According to transition-state theory on PBEsol, a single Al adatom at an A step (with a square microfacet) of Zr(0001) (remark: the same calculation in r2SCAN+rVV10 missed its lab check on barriers) has a periphery-diffusion hopping rate per path along the foot of the step at 25 °C of 250000 s⁻¹, a periphery-diffusion hopping rate per path along the foot of the step at 100 °C of 7.2e+06 s⁻¹, a periphery-diffusion hopping rate per path along the foot of the step at 250 °C of 3.3e+08 s⁻¹ and a periphery-diffusion hopping rate per path along the foot of the step at 400 °C of 2.8e+09 s⁻¹.
At the transition-state theory on r²SCAN+rVV10 level, a lone Hf adatom at a step of Au(100) whose edge runs along a close-packed row (remark: this method missed its lab check on barriers; the adatom is metastable, as it's lower once it enters or rearranges the surface; the prefactor is assumed, and may be tenfold off) shows a periphery-diffusion hopping rate per path along the foot of the step at 25 °C of 4.2e+07 s⁻¹, a periphery-diffusion hopping rate per path along the foot of the step at 100 °C of 5.7e+08 s⁻¹, a periphery-diffusion hopping rate per path along the foot of the step at 250 °C of 1.2e+10 s⁻¹ and a periphery-diffusion hopping rate per path along the foot of the step at 400 °C of 7.2e+10 s⁻¹.
According to transition-state theory on r²SCAN+rVV10 with RPBE's prefactor, a single Ti adatom at an A step (with a square microfacet) of Co(0001) (remark: this method missed its lab check on barriers; only a scale, as the barrier is under 3 kT) has a periphery-diffusion hopping rate per path along the foot of the step at 250 °C of 2e+11 s⁻¹ and a periphery-diffusion hopping rate per path along the foot of the step at 400 °C of 3.4e+11 s⁻¹.
At the transition-state theory on PBEsol with r²SCAN+rVV10's prefactor level, a single magnesium adatom at the B-type step edge, with its triangular microfacet, on iridium (111) (remark: the same calculation in r2SCAN+rVV10 missed its lab check on barriers) shows a periphery-diffusion hopping rate per path along the foot of the step at 25 °C of 3.6e+07 s⁻¹, a periphery-diffusion hopping rate per path along the foot of the step at 100 °C of 3.3e+08 s⁻¹, a periphery-diffusion hopping rate per path along the foot of the step at 250 °C of 4.3e+09 s⁻¹ and a periphery-diffusion hopping rate per path along the foot of the step at 400 °C of 1.8e+10 s⁻¹.
According to transition-state theory on PBEsol with r²SCAN+rVV10's prefactor, a single manganese adatom at the B-type step edge, with its triangular microfacet, on silver (111) (remark: the same calculation in r2SCAN+rVV10 missed its lab check on barriers) has a periphery-diffusion hopping rate per path along the foot of the step at 25 °C of 5.8e+07 s⁻¹, a periphery-diffusion hopping rate per path along the foot of the step at 100 °C of 4.7e+08 s⁻¹, a periphery-diffusion hopping rate per path along the foot of the step at 250 °C of 5e+09 s⁻¹ and a periphery-diffusion hopping rate per path along the foot of the step at 400 °C of 1.9e+10 s⁻¹.
According to transition-state theory on PBEsol with r²SCAN+rVV10's prefactor, a single In adatom at an A step (with a square microfacet) of Re(0001) (remark: the same calculation in r2SCAN+rVV10 missed its lab check on barriers) has a periphery-diffusion hopping rate per path along the foot of the step at 25 °C of 5e+06 s⁻¹, a periphery-diffusion hopping rate per path along the foot of the step at 100 °C of 7e+07 s⁻¹, a periphery-diffusion hopping rate per path along the foot of the step at 250 °C of 1.4e+09 s⁻¹ and a periphery-diffusion hopping rate per path along the foot of the step at 400 °C of 7.4e+09 s⁻¹.
According to transition-state theory on PBEsol, a single Ti adatom at a B step (with a triangular microfacet) of Ru(0001) (remark: the same calculation in r2SCAN+rVV10 missed its lab check on barriers) has a periphery-diffusion hopping rate per path along the foot of the step at 25 °C of 8.3e+08 s⁻¹, a periphery-diffusion hopping rate per path along the foot of the step at 100 °C of 4.1e+09 s⁻¹, a periphery-diffusion hopping rate per path along the foot of the step at 250 °C of 2.6e+10 s⁻¹ and a periphery-diffusion hopping rate per path along the foot of the step at 400 °C of 7.1e+10 s⁻¹.
According to transition-state theory on r²SCAN+rVV10 with PBEsol's prefactor, a single zinc adatom at the B-type step edge, with its triangular microfacet, on rhodium (111) (remark: this method missed its lab check on barriers; the slab's magnetism may be an artefact) has a periphery-diffusion hopping rate per path along the foot of the step at 25 °C of 4.1e+06 s⁻¹, a periphery-diffusion hopping rate per path along the foot of the step at 100 °C of 5.8e+07 s⁻¹, a periphery-diffusion hopping rate per path along the foot of the step at 250 °C of 1.2e+09 s⁻¹ and a periphery-diffusion hopping rate per path along the foot of the step at 400 °C of 6.2e+09 s⁻¹.